First-principles data

Calculations on the (100) orthorhombic TaVNbWO8 surface (#44) (10.0 Å slab) with r2SCAN yield a density of states within about 0.2 eV of the Fermi level of 0.441 states/eV per atom.
With PBEsol, we obtain for a cadmium dopant on a lithium site in Nowotny–Juza LiZnN (1 out of 16) a lattice constant a of 4.918 Å, a mean distance from the doped site to its 4 nearest neighbours of 2.284 Å and a change in volume per atom of 4.228 %.
With LDA, we obtain for trigonal Au2Cu (#164) a formation energy of 0.00 eV per atom.
With PBE, we obtain for a substitutional bismuth impurity in trigonal Te (1-in-27 doping, with +1.2% equibiaxial strain parallel to (0001)) (remark: doubtful: it includes the strain energy of another functional's geometry) a substitution energy of -0.13 eV.
Calculations on the (110) tetragonal ordered Ta0.5Nb0.5C surface (#123) (6.7 Å slab) with WC (remark: doubtful: it includes the strain energy of another functional's geometry) yield a surface energy of 1.75 J/m².
Calculations on the (11-20) trigonal ScCu2AlO4 surface (#164) (6.0 Å slab) with SevenNet-0 (machine-learned potential) yield a surface energy of 0.84 J/m².
Calculations on a bismuth dopant on a tellurium site in wurtzite BeTe (Bi doping level: 12.5%) with r2SCAN yield a calculated widest gap near the Fermi level of 1.872 eV and a calculated gap between filled and empty levels of 0.000 eV. Experiment gives undoped BeTe (zinc blende, F-43m) a band gap of 2.8 eV (300 K, indirect, optical reflection).
With SevenNet-l3i5 (machine-learned potential), we obtain for cubic Cu8O2SeS (#216) a highest zone-centre vibration of the computed cell of 575.2 cm⁻¹.
Calculations on the (11-20) hexagonal TaP surface (#187) (10.0 Å slab) with LDA yield a work function of 4.43 eV.
With PBE, we obtain for a sheet of HfZrNbS6 (Cm) (1 layer) a work function of 5.41 eV.
With PBE, we obtain for the (10-10) NiAs-type MoN surface (10.0 Å slab) a density of states within about 0.2 eV of the Fermi level of 0.752 states/eV per atom.
Calculations on the (001) orthorhombic FeB surface (#62) (5.9 Å slab) with PBEsol yield a density of states within about 0.2 eV of the Fermi level of 0.607 states/eV per atom, a spin polarisation near the Fermi level of -52.42 % and a largest spin moment on one atom of 1.897 μB.
Calculations on Ge3Si3N8 (Cc) with SevenNet-0+D3(BJ) (machine-learned potential) yield a formation energy of -0.71 eV per atom.
Calculations on monoclinic AgGaBr4 (#12) with PBE+D3(BJ) yield a lattice constant a of 12.54 Å, a lattice constant b of 3.818 Å, a lattice constant c of 6.926 Å, a density of 5.133 g/cm³, a mean distance to the nearest neighbour of 2.590 Å and a β of the conventional cell of 104.0 °.
Calculations on a gallium dopant on a magnesium site (site 2 of 3) in monoclinic MgSnO2 (#6) (1 out of 6) with r²SCAN+rVV10 (remark: doubtful) yield a net spin moment of the cell of 0.161 μB and a largest spin moment on one atom of 0.011 μB.
With PBEsol, we obtain for orthorhombic NbW3Si3Ge (#25) a lattice constant a of 2.728 Å, a lattice constant b of 4.847 Å, a lattice constant c of 9.060 Å, a density of 11.11 g/cm³, a mean distance to the nearest neighbour of 2.607 Å and a mean distance from Nb to its 12 nearest neighbours of 2.802 Å.
With PBEsol, we obtain for a neutral indium vacancy in calcite-type InBO3 (40 atoms per supercell) a net spin moment of the cell of 3 μB and a largest spin moment on one atom of 0.248 μB.
With PBEsol, we obtain for the (001) B1 BaSe surface (6.6 Å slab) a surface energy of 0.32 J/m².
Calculations on the (100) orthorhombic Y2Ni2Ge surface (#71) (8.2 Å slab) with PBEsol yield a density of states within about 0.2 eV of the Fermi level of 0.723 states/eV per atom.
Calculations on the (11-20) rhombohedral In2Ga2AlAs5 surface (#160) (6.2 Å slab) with PBEsol yield a surface energy of 0.65 J/m².
With r²SCAN+D3(BJ), we obtain for a sheet of In2SeS (Cm) (2 layers) an electron affinity of 3.72 eV.
Calculations on the (001) monoclinic Ni2Cu3 surface (#12) (15.9 Å slab) with EAM (force field) yield a surface energy of 2.84 J/m².
Calculations on orthorhombic Si2GeO6 (#21) with PBEsol (remark: doubtful: the cell and its end members may not have kept one structure) yield an energy of mixing from SiO2 and GeO2 in the P6222 structure of 3.099 meV/atom.
Calculations on a slab cut parallel to the (010) plane of TiAl2 (film thickness ~12 Å) with PBE yield a density of states within about 0.2 eV of the Fermi level of 0.481 states/eV per atom.
Calculations on Pd3Pt3Ga2 (Fmmm) with PBE yield a density of 14.27 g/cm³, a mean distance to the nearest neighbour of 2.773 Å, a lattice constant a of 7.828 Å, a lattice constant b of 7.861 Å, a lattice constant c of 7.898 Å and a mean distance from Pt to its 12 nearest neighbours of 2.780 Å.
Calculations on the (001) surface of rock-salt LaSe (Fm-3m) (15.3 Å film) with BLYP yield a work function of 1.99 eV.
Calculations on hexagonal La2Al2I (#194) with r2SCAN yield a density of states within about 0.4 eV of the Fermi level of 0.425 states/eV per atom.
Calculations on the (0001) surface of α-quartz SiO2 (P3221) (9.2 Å film) with PBE yield a mean distance to the nearest neighbour of 1.599 Å, a distance between the film's outermost nuclei of 8.428 Å and a shortest distance between two atoms of 1.527 Å.
Calculations on a two-dimensional crystal of rhombohedral SnSb2Te4 (#166) (1 monolayer) with HSE03 yield a calculated band gap of 0.77 eV.
Calculations on trigonal ordered Ti0.5Hf0.5Se2 (#164) with rev-vdW-DF2 yield a density of states within about 0.4 eV of the Fermi level of 0.240 states/eV per atom.
Calculations on the (11-20) rhombohedral GaAlO3 surface (#148) (4.9 Å slab) with HSE06@PBE yield an electron affinity of 4.49 eV.
With rev-vdW-DF2, we obtain for the (11-20) rhombohedral ordered PbS0.5Se0.5 surface (#166) (4.3 Å slab) an ionization energy of 4.94 eV.